DFT results

## dissociation step *CH2C(C)C(C)CHCHC → *CH2C(C)CCHCHC + *C on the (0001) facet of Ru
RPBE//rev-vdW-DF2 results
remark: not checked against measurements
reaction energy for separately adsorbed reactants and products: 0.47 eV